Computed values

scission of surface-bound CHC into surface-bound CH and a carbon adatom on Mo(111) was studied in harmonic transition-state theory on optB88-vdW//rev-vdW-DF2 (remark: the same calculation in rev-vdW-DF2 missed its lab check on barriers), where its log10(k<sub>f</sub>/s⁻¹) at 200 °C equals 0.3, its log10(k<sub>f</sub>/s⁻¹) at 300 °C equals 2.5, its log10(k<sub>f</sub>/s⁻¹) at 400 °C equals 4.2 and its log10 of the reverse reaction rate per site in s⁻¹ at unit coverages and 300 °C equals 5.6.
Within harmonic transition-state theory on optB88-vdW//rev-vdW-DF2, the dissociation of adsorbed H<sub>2</sub>O into adsorbed OH and H on Ru(0001) at an EtCp precoverage of 1.9 nm⁻² (1.59 nm² surface supercell) (remark: the same calculation in rev-vdW-DF2 missed its lab check on clean surfaces' barriers) is found to have a log10(k<sub>f</sub>/s⁻¹) at 200 °C of 7.8, a log10(k<sub>f</sub>/s⁻¹) at 300 °C of 8.6, a log10(k<sub>f</sub>/s⁻¹) at 400 °C of 9.2 and a log10 of the reverse reaction rate per site in s⁻¹ at unit coverages and 300 °C of 3.8.